Computed values

When Sb substituting for Se (Sb$_{Se}$) (site 2 of 2) in ordered ZnSe$_{0.5}$Te$_{0.5}$ [Pmm2] (1 in 6) is calculated with HSE06 hybrid DFT (remark: doubtful: it includes the strain energy of another functional's geometry), the substitution energy E$_{sub}$ is 2.5 eV. We ran HSE06 hybrid DFT on Br substituting for Cl (Br$_{Cl}$) in SrHOCl [P6$_{3}$mc] (1 in 8) (remark: doubtful: it includes the strain energy of another functional's geometry) and found that its substitution energy E$_{sub}$ is 0.4 eV. We ran PET-MAD-S 1.6 (machine-learned potential) on Bi substituting for Se in Cu2HgSnSe2Te2 [C2] (1 in 8) and found that its substitution energy E$_{sub}$ is 1.4 eV. When S substituting for Sb (S$_{Sb}$) in Ga$_{4}$SnSb$_{2}$Se [I$\bar{4}$2m] (1 in 8) is calculated with r2SCAN meta-GGA (remark: doubtful), the substitution energy E$_{sub}$ is 0.0 eV. We ran HSE06 hybrid DFT on Tl substituting for In (Tl$_{In}$) in AgCuInGaSe$_{4}$ [I$\bar{4}$] (1 in 4) (remark: doubtful: it includes the strain energy of another functional's geometry) and found that its substitution energy E$_{sub}$ is 1.1 eV. We ran DFT (PBEsol) on Na substituting for Cu (Na$_{Cu}$) in chalcopyrite CuBS$_{2}$ (1 in 10) and found that its substitution energy E$_{sub}$ is -0.2 eV. When Si substituting for Se (Si$_{Se}$) (site 2 of 3) in ZrSe$_{3}$ (zirconium triselenide) [P2$_{1}$/m] (1 in 24) is calculated with r2SCAN meta-GGA (remark: doubtful: it includes the strain energy of another functional's geometry), the substitution energy E$_{sub}$ is 2.0 eV. We ran SOGGA11 on O substituting for C (O$_{C}$) in Nb$_{2}$AlC MAX phase (1 in 8) (remark: doubtful: it includes the strain energy of another functional's geometry) and found that its substitution energy E$_{sub}$ is -0.2 eV.